Relaxed structures from a DFT study of interstitial He at the 30° Shockley partial in Ge (Fd-3m)

They can include metastable forms and reference structures, such as a clean host or a free molecule. Learned potentials proposed many of the starting structures, and made any amorphous part.

The defect in the dipole's cell (Ge576He), relaxed in r2SCAN:
577
Lattice="21.4749 -19.7064 0.976 20.3655 19.7064 -0.8394 0 0 16.0607" pbc="T T T"
Ge 12.515 9.425 -0.338
Ge 28.772 10.253 -0.281
Ge 17.225 6.146 -0.163
Ge 26.494 6.962 -0.193
Ge 26.473 9.412 -0.199
Ge 14.855 10.237 -0.214
Ge 14.882 12.707 -0.188
Ge 21.942 2.861 -0.056
Ge 17.279 3.688 -0.096
Ge 24.244 3.686 -0.084
Ge 24.188 6.14 -0.139
Ge 19.547 6.96 -0.135
Ge 19.527 9.418 -0.149
Ge 21.847 10.235 -0.145
Ge 21.854 12.694 -0.113
Ge 17.222 13.518 -0.122
Ge 24.169 13.514 -0.142
Ge 24.206 15.971 -0.074
Ge 17.282 15.98 -0.042
Ge 19.622 16.81 -0.019
Ge 19.744 -0.416 0.084
Ge 15.198 0.406 0.071
Ge 22.042 0.406 0.059
Ge 12.934 -0.429 0.153
Ge 12.969 -2.9 0.286
Ge 26.886 -2.863 0.263
Ge 29.327 -6.946 0.423
Ge 10.748 -6.302 0.46
Ge 31.664 -6.09 0.525
Ge 10.741 -3.896 0.46
Ge 31.666 -3.595 0.461
Ge 8.411 -7.022 0.585
Ge 6.142 -2.894 0.703
Ge 34.048 -2.835 0.898
Ge 6.204 -0.408 0.88
Ge 3.948 0.43 0.979
Ge 41.294 -0.423 1.114
Ge 39.009 0.419 1.176
Ge 4.233 2.888 1.205
Ge 6.603 3.689 1.283
Ge 34.312 -0.388 1.406
Ge 6.648 6.157 1.369
Ge 34.565 3.766 1.498
Ge 34.586 6.205 1.542
Ge 8.997 6.943 1.58
Ge 11.347 10.272 1.64
Ge 32.262 2.991 1.72
Ge 13.712 6.138 1.746
Ge 29.959 7.009 1.67
Ge 29.944 9.448 1.694
Ge 9.6 -0.653 1.794
Ge 11.434 2.812 1.753
Ge 13.754 3.672 1.831
Ge 27.667 6.153 1.801
Ge 16.041 6.96 1.828
Ge 16.03 9.425 1.808
Ge 25.315 10.227 1.818
Ge 25.314 12.678 1.845
Ge 18.458 2.864 1.936
Ge 25.418 2.867 1.923
Ge 20.77 3.682 1.94
Ge 27.712 3.699 1.854
Ge 20.713 6.138 1.882
Ge 23.026 6.956 1.87
Ge 23.003 9.41 1.858
Ge 18.36 10.238 1.855
Ge 18.376 12.7 1.889
Ge 20.703 13.519 1.905
Ge 30.108 -0.388 2.007
Ge 25.551 0.411 2.011
Ge 20.754 15.978 1.981
Ge 23.077 16.808 1.959
Ge 16.285 -0.419 2.132
Ge 23.251 -0.416 2.056
Ge 11.748 0.384 2.133
Ge 18.585 0.409 2.089
Ge 18.765 -16.814 2.196
Ge 21.088 -15.984 2.175
Ge 21.138 -13.525 2.249
Ge 21.066 -3.689 2.207
Ge 16.42 -2.875 2.224
Ge 23.379 -2.87 2.21
Ge 16.527 -12.687 2.308
Ge 23.465 -12.706 2.265
Ge 16.525 -10.237 2.333
Ge 23.48 -10.244 2.296
Ge 18.836 -9.418 2.293
Ge 25.81 -9.43 2.343
Ge 18.812 -6.964 2.279
Ge 25.798 -6.966 2.321
Ge 14.172 -6.165 2.347
Ge 21.125 -6.145 2.267
Ge 14.128 -3.711 2.291
Ge 28.085 -3.678 2.315
Ge 28.127 -6.144 2.402
Ge 9.582 -3.01 2.434
Ge 30.406 -2.817 2.393
Ge 32.263 0.638 2.382
Ge 30.493 -10.277 2.51
Ge 11.896 -9.461 2.457
Ge 11.882 -7.022 2.48
Ge 32.844 -6.948 2.571
Ge 7.256 -6.217 2.612
Ge 7.277 -3.778 2.656
Ge 35.195 -6.167 2.788
Ge 7.579 0.376 2.804
Ge 35.245 -3.701 2.881
Ge 37.614 -2.895 2.954
Ge 2.832 -0.425 2.98
Ge 0.548 0.418 3.042
Ge 37.913 -0.439 3.187
Ge 35.665 0.407 3.314
Ge 7.801 2.825 3.272
Ge 35.703 2.893 3.456
Ge 10.176 6.083 3.624
Ge 33.43 7.011 3.568
Ge 10.172 3.586 3.686
Ge 31.1 3.884 3.689
Ge 31.093 6.291 3.69
Ge 12.511 6.94 3.725
Ge 12.516 9.425 3.679
Ge 28.789 10.237 3.733
Ge 26.506 6.967 3.818
Ge 26.479 9.418 3.814
Ge 14.854 10.241 3.804
Ge 14.876 12.712 3.835
Ge 14.949 2.855 3.883
Ge 28.87 2.891 3.86
Ge 17.271 3.681 3.922
Ge 24.252 3.684 3.928
Ge 17.218 6.141 3.853
Ge 24.2 6.14 3.874
Ge 19.541 6.957 3.88
Ge 19.526 9.417 3.865
Ge 21.846 10.236 3.869
Ge 21.861 12.695 3.899
Ge 17.216 13.519 3.902
Ge 24.18 13.515 3.871
Ge 24.227 15.974 3.936
Ge 28.908 0.42 3.982
Ge 21.949 2.863 3.957
Ge 17.271 15.98 3.987
Ge 19.609 16.809 4.006
Ge 19.793 -0.412 4.085
Ge 26.642 -0.413 4.071
Ge 15.072 0.403 4.12
Ge 22.091 0.409 4.06
Ge 22.221 -16.816 4.174
Ge 17.639 -15.976 4.23
Ge 24.56 -15.986 4.197
Ge 17.593 -3.694 4.232
Ge 24.559 -3.694 4.242
Ge 19.895 -2.868 4.203
Ge 12.765 -0.455 4.231
Ge 17.674 -13.52 4.296
Ge 24.62 -13.524 4.276
Ge 19.989 -12.699 4.267
Ge 26.96 -12.713 4.342
Ge 19.994 -10.241 4.297
Ge 22.314 -9.424 4.3
Ge 15.345 -6.971 4.342
Ge 22.292 -6.966 4.285
Ge 24.614 -6.152 4.312
Ge 17.65 -6.148 4.288
Ge 12.971 -2.902 4.308
Ge 26.874 -2.861 4.281
Ge 13.068 -10.264 4.433
Ge 26.986 -10.243 4.366
Ge 15.367 -9.421 4.351
Ge 29.334 -6.946 4.437
Ge 29.325 -9.43 4.488
Ge 10.7 -6.173 4.485
Ge 31.674 -6.093 4.537
Ge 10.683 -3.71 4.492
Ge 31.688 -3.598 4.471
Ge 8.407 -7.022 4.601
Ge 6.186 -2.924 4.709
Ge 6.401 -0.457 4.825
Ge 34.078 -2.854 4.883
Ge 4.099 0.409 4.944
Ge 32.313 0.643 4.936
Ge 41.238 -0.426 5.18
Ge 4.256 2.878 5.208
Ge 34.449 -0.421 5.275
Ge 38.956 0.415 5.257
Ge 6.617 3.68 5.278
Ge 6.658 6.151 5.373
Ge 34.587 3.78 5.482
Ge 32.291 2.996 5.601
Ge 34.593 6.216 5.551
Ge 9.003 6.941 5.59
Ge 29.953 7.018 5.736
Ge 29.943 9.454 5.737
Ge 11.346 10.273 5.656
Ge 11.403 2.794 5.783
Ge 13.701 6.126 5.766
Ge 27.661 6.158 5.824
Ge 16.034 6.951 5.844
Ge 16.028 9.417 5.822
Ge 25.313 10.225 5.833
Ge 30.262 -0.366 5.915
Ge 18.462 2.865 5.948
Ge 25.412 2.869 5.946
Ge 13.737 3.654 5.851
Ge 27.704 3.705 5.863
Ge 20.715 6.139 5.893
Ge 23.028 6.956 5.88
Ge 23.002 9.409 5.871
Ge 18.36 10.232 5.87
Ge 18.382 12.694 5.902
Ge 25.309 12.674 5.866
Ge 20.709 13.517 5.917
Ge 20.772 3.683 5.952
Ge 20.764 15.976 5.99
Ge 23.089 16.809 5.966
Ge 16.323 -0.42 6.097
Ge 23.223 -0.417 6.103
Ge 18.611 0.411 6.069
Ge 25.514 0.413 6.074
Ge 18.757 -16.816 6.222
Ge 21.082 -15.982 6.199
Ge 21.064 -3.689 6.225
Ge 16.425 -2.876 6.23
Ge 23.374 -2.871 6.228
Ge 21.135 -13.523 6.269
Ge 16.533 -12.681 6.317
Ge 23.461 -12.7 6.284
Ge 16.527 -10.232 6.348
Ge 23.481 -10.238 6.312
Ge 18.838 -9.416 6.31
Ge 18.81 -6.962 6.299
Ge 25.805 -6.958 6.336
Ge 21.123 -6.145 6.285
Ge 14.134 -3.713 6.312
Ge 28.102 -3.66 6.325
Ge 11.573 0.358 6.256
Ge 11.897 -9.464 6.444
Ge 25.812 -9.424 6.361
Ge 11.886 -7.027 6.443
Ge 14.178 -6.167 6.354
Ge 28.138 -6.132 6.413
Ge 30.436 -2.8 6.394
Ge 30.494 -10.278 6.524
Ge 32.838 -6.946 6.591
Ge 7.248 -6.223 6.633
Ge 9.549 -2.999 6.583
Ge 7.255 -3.786 6.705
Ge 35.184 -6.158 6.812
Ge 35.226 -3.687 6.91
Ge 2.904 -0.423 6.94
Ge 7.392 0.414 6.928
Ge 37.587 -2.885 6.979
Ge 0.62 0.418 7.016
Ge 37.747 -0.416 7.245
Ge 9.529 -0.647 7.258
Ge 7.765 2.847 7.306
Ge 35.446 0.448 7.371
Ge 35.657 2.916 7.477
Ge 10.167 6.087 7.643
Ge 33.433 7.013 7.582
Ge 10.154 3.592 7.708
Ge 31.154 3.706 7.688
Ge 31.138 6.167 7.696
Ge 12.506 6.94 7.742
Ge 12.515 9.424 7.693
Ge 28.771 10.254 7.749
Ge 26.493 6.964 7.836
Ge 26.472 9.413 7.83
Ge 14.855 10.237 7.817
Ge 14.882 12.707 7.843
Ge 29.067 0.446 7.935
Ge 14.964 2.855 7.895
Ge 28.867 2.895 7.867
Ge 17.279 3.688 7.935
Ge 24.242 3.687 7.944
Ge 17.225 6.146 7.867
Ge 24.187 6.141 7.891
Ge 19.547 6.96 7.895
Ge 19.527 9.418 7.882
Ge 21.847 10.235 7.885
Ge 21.855 12.693 7.918
Ge 17.222 13.518 7.909
Ge 24.17 13.514 7.889
Ge 21.94 2.862 7.973
Ge 17.282 15.979 7.99
Ge 24.207 15.971 7.957
Ge 19.622 16.809 8.013
Ge 19.741 -0.415 8.112
Ge 26.76 -0.409 8.053
Ge 15.199 0.406 8.101
Ge 22.039 0.406 8.085
Ge 22.237 -16.816 8.183
Ge 17.616 -15.982 8.25
Ge 24.575 -15.987 8.202
Ge 17.584 -3.692 8.249
Ge 19.886 -2.87 8.219
Ge 12.934 -0.429 8.183
Ge 17.662 -13.523 8.313
Ge 24.627 -13.526 8.284
Ge 19.98 -12.702 8.285
Ge 19.994 -10.243 8.313
Ge 22.314 -9.423 8.316
Ge 22.297 -6.964 8.299
Ge 17.639 -6.148 8.305
Ge 24.62 -6.147 8.326
Ge 24.565 -3.687 8.255
Ge 12.969 -2.9 8.317
Ge 26.888 -2.861 8.292
Ge 26.967 -12.721 8.351
Ge 13.051 -10.246 8.449
Ge 26.988 -10.248 8.379
Ge 15.361 -9.427 8.367
Ge 15.333 -6.977 8.36
Ge 29.325 -9.431 8.501
Ge 29.328 -6.946 8.454
Ge 10.748 -6.302 8.491
Ge 10.741 -3.896 8.49
Ge 31.667 -3.592 8.493
Ge 8.41 -7.022 8.615
Ge 31.664 -6.089 8.556
Ge 6.143 -2.895 8.734
Ge 34.039 -2.832 8.915
Ge 6.205 -0.409 8.912
Ge 3.95 0.429 9.011
Ge 41.295 -0.424 9.147
Ge 39.01 0.418 9.21
Ge 4.234 2.888 9.236
Ge 6.603 3.689 9.314
Ge 34.266 -0.384 9.388
Ge 6.648 6.157 9.399
Ge 34.564 3.77 9.528
Ge 34.585 6.208 9.571
Ge 8.997 6.942 9.61
Ge 32.256 3.007 9.743
Ge 29.956 7.013 9.701
Ge 29.943 9.451 9.725
Ge 11.347 10.271 9.67
Ge 9.601 -0.653 9.825
Ge 11.435 2.812 9.783
Ge 13.713 6.138 9.777
Ge 27.664 6.159 9.83
Ge 16.03 9.425 9.839
Ge 25.315 10.227 9.849
Ge 13.755 3.672 9.861
Ge 27.706 3.706 9.881
Ge 20.713 6.138 9.912
Ge 16.041 6.961 9.858
Ge 23.027 6.956 9.901
Ge 23.004 9.41 9.889
Ge 18.36 10.238 9.886
Ge 18.376 12.7 9.92
Ge 25.315 12.677 9.876
Ge 20.703 13.519 9.935
Ge 30.089 -0.391 10.027
Ge 25.538 0.412 10.035
Ge 18.458 2.864 9.967
Ge 25.414 2.868 9.951
Ge 20.77 3.682 9.97
Ge 20.754 15.977 10.012
Ge 23.077 16.808 9.99
Ge 23.242 -0.416 10.082
Ge 18.585 0.409 10.119
Ge 18.765 -16.815 10.227
Ge 21.088 -15.985 10.205
Ge 21.065 -3.689 10.237
Ge 23.376 -2.87 10.239
Ge 16.286 -0.418 10.163
Ge 11.749 0.384 10.163
Ge 21.138 -13.526 10.28
Ge 16.526 -12.686 10.338
Ge 23.465 -12.707 10.295
Ge 23.48 -10.245 10.326
Ge 18.836 -9.418 10.323
Ge 18.812 -6.964 10.309
Ge 21.124 -6.145 10.297
Ge 14.128 -3.71 10.322
Ge 28.082 -3.678 10.345
Ge 16.42 -2.874 10.254
Ge 16.525 -10.236 10.363
Ge 25.81 -9.431 10.374
Ge 25.797 -6.966 10.352
Ge 14.172 -6.164 10.377
Ge 28.126 -6.144 10.433
Ge 30.403 -2.817 10.423
Ge 32.237 0.65 10.372
Ge 30.493 -10.277 10.54
Ge 11.896 -9.46 10.488
Ge 11.882 -7.021 10.511
Ge 9.583 -3.01 10.464
Ge 32.843 -6.949 10.601
Ge 7.256 -6.217 10.643
Ge 7.278 -3.779 10.687
Ge 35.192 -6.163 10.816
Ge 7.58 0.376 10.835
Ge 35.236 -3.695 10.906
Ge 37.607 -2.895 10.982
Ge 2.832 -0.425 11.011
Ge 0.549 0.418 11.074
Ge 37.892 -0.437 11.211
Ge 35.634 0.4 11.316
Ge 7.802 2.825 11.303
Ge 35.698 2.886 11.482
Ge 33.429 7.011 11.599
Ge 10.173 3.586 11.716
Ge 31.097 3.886 11.72
Ge 10.177 6.083 11.654
Ge 31.091 6.292 11.72
Ge 12.516 9.425 11.709
Ge 12.511 6.94 11.756
Ge 26.506 6.968 11.85
Ge 26.479 9.419 11.845
Ge 14.853 10.243 11.834
Ge 28.789 10.236 11.765
Ge 14.949 2.855 11.914
Ge 28.863 2.899 11.885
Ge 17.218 6.141 11.884
Ge 24.2 6.14 11.905
Ge 19.541 6.957 11.911
Ge 19.526 9.417 11.896
Ge 21.846 10.236 11.9
Ge 14.874 12.716 11.864
Ge 21.861 12.695 11.93
Ge 17.215 13.52 11.931
Ge 24.18 13.515 11.901
Ge 28.875 0.429 11.986
Ge 21.949 2.863 11.987
Ge 17.271 3.68 11.953
Ge 24.252 3.684 11.959
Ge 17.268 15.981 12.016
Ge 24.227 15.974 11.967
Ge 19.607 16.809 12.034
Ge 19.793 -0.413 12.117
Ge 26.62 -0.415 12.094
Ge 22.091 0.409 12.092
Ge 22.221 -16.816 12.205
Ge 24.56 -15.986 12.228
Ge 19.895 -2.868 12.233
Ge 15.073 0.403 12.151
Ge 17.635 -15.98 12.259
Ge 17.671 -13.523 12.325
Ge 24.619 -13.525 12.306
Ge 19.986 -12.701 12.297
Ge 19.992 -10.243 12.327
Ge 22.312 -9.425 12.33
Ge 22.29 -6.967 12.314
Ge 24.612 -6.154 12.342
Ge 17.65 -6.148 12.318
Ge 17.593 -3.694 12.262
Ge 24.554 -3.696 12.271
Ge 12.971 -2.902 12.339
Ge 26.867 -2.862 12.308
Ge 12.766 -0.455 12.262
Ge 26.959 -12.713 12.372
Ge 26.985 -10.243 12.396
Ge 15.367 -9.422 12.381
Ge 15.345 -6.972 12.372
Ge 13.068 -10.265 12.463
Ge 29.325 -9.431 12.518
Ge 29.333 -6.948 12.468
Ge 10.7 -6.173 12.516
Ge 10.683 -3.71 12.523
Ge 31.683 -3.601 12.5
Ge 8.407 -7.022 12.633
Ge 31.672 -6.095 12.567
Ge 6.186 -2.924 12.74
Ge 34.072 -2.852 12.913
Ge 6.401 -0.457 12.856
Ge 32.288 0.632 12.924
Ge 4.1 0.409 12.974
Ge 41.229 -0.425 13.206
Ge 4.256 2.878 13.239
Ge 34.432 -0.416 13.293
Ge 38.943 0.416 13.281
Ge 6.617 3.68 13.308
Ge 6.658 6.151 13.403
Ge 34.582 3.772 13.51
Ge 32.287 2.98 13.624
Ge 34.59 6.209 13.581
Ge 9.003 6.941 13.62
Ge 11.346 10.273 13.686
Ge 11.403 2.794 13.814
Ge 13.701 6.126 13.797
Ge 29.954 7.015 13.77
Ge 29.943 9.452 13.769
Ge 30.216 -0.368 13.897
Ge 13.737 3.654 13.882
Ge 27.704 3.704 13.895
Ge 20.716 6.139 13.924
Ge 27.661 6.157 13.855
Ge 16.034 6.952 13.874
Ge 23.028 6.955 13.911
Ge 16.028 9.418 13.851
Ge 23.002 9.409 13.902
Ge 18.359 10.233 13.9
Ge 25.313 10.224 13.865
Ge 18.381 12.694 13.931
Ge 25.309 12.674 13.897
Ge 20.708 13.517 13.946
Ge 18.463 2.865 13.979
Ge 25.412 2.868 13.976
Ge 20.773 3.683 13.983
Ge 20.763 15.976 14.018
Ge 23.088 16.809 13.995
Ge 16.323 -0.42 14.128
Ge 23.223 -0.417 14.136
Ge 18.613 0.41 14.101
Ge 25.514 0.413 14.108
Ge 21.079 -15.983 14.228
Ge 18.754 -16.816 14.251
Ge 21.133 -13.524 14.299
Ge 16.53 -12.684 14.347
Ge 23.46 -12.701 14.314
Ge 23.48 -10.24 14.342
Ge 18.837 -9.418 14.34
Ge 18.809 -6.964 14.329
Ge 21.122 -6.146 14.316
Ge 14.134 -3.714 14.343
Ge 21.063 -3.69 14.255
Ge 16.425 -2.876 14.261
Ge 23.373 -2.871 14.259
Ge 11.573 0.358 14.286
Ge 16.526 -10.235 14.378
Ge 25.811 -9.426 14.391
Ge 25.802 -6.96 14.366
Ge 14.178 -6.168 14.385
Ge 28.134 -6.136 14.442
Ge 28.091 -3.666 14.352
Ge 30.418 -2.804 14.414
Ge 11.897 -9.465 14.475
Ge 11.886 -7.028 14.474
Ge 30.494 -10.279 14.554
Ge 32.838 -6.947 14.621
Ge 9.549 -2.999 14.614
Ge 7.248 -6.223 14.664
Ge 7.255 -3.786 14.735
Ge 35.183 -6.155 14.842
Ge 35.224 -3.684 14.942
Ge 37.586 -2.884 15.008
Ge 2.901 -0.423 14.968
Ge 0.615 0.418 15.042
Ge 7.392 0.414 14.959
Ge 9.529 -0.647 15.289
Ge 37.74 -0.414 15.272
Ge 7.765 2.848 15.337
Ge 35.436 0.445 15.405
Ge 35.655 2.912 15.506
He 32.3 -0.686 15.648
Ge 33.434 7.009 15.613
Ge 10.154 3.593 15.738
Ge 31.159 3.692 15.72
Ge 10.167 6.087 15.674
Ge 31.142 6.157 15.728
Ge 12.506 6.941 15.772
Ge 14.964 2.855 15.925
Ge 28.869 2.889 15.897
Ge 29.077 0.441 15.961
Ge 26.767 -0.41 16.086
Ge 22.236 -16.816 16.212
Ge 24.574 -15.988 16.232
Ge 17.614 -15.982 16.279
Ge 17.661 -13.523 16.343
Ge 24.626 -13.526 16.314
Ge 19.98 -12.702 16.315
Ge 19.993 -10.243 16.343
Ge 22.313 -9.423 16.347
Ge 22.297 -6.964 16.329
Ge 17.639 -6.148 16.335
Ge 17.584 -3.692 16.279
Ge 24.564 -3.688 16.286
Ge 19.887 -2.87 16.25
Ge 26.967 -12.721 16.381
Ge 26.987 -10.248 16.409
Ge 15.361 -9.429 16.397
Ge 15.333 -6.978 16.391
Ge 24.62 -6.148 16.356
Ge 13.051 -10.249 16.48
Ge 29.324 -9.431 16.532
